Simulation summary

Q: What does PBEsol+DMFT give for a film, in (110) orientation, of WNi<sub>2</sub> (t<sub>film</sub> ≈ 11 Å, surface ∥ parent {111}_cubic)?
A: The max. long-lived d moment (PM state) is 0.064 μ_B, the max. d-shell μ<sub>inst</sub> is 1.055 μ_B and the quasiparticle mass enhancement 1/Z is 1.204.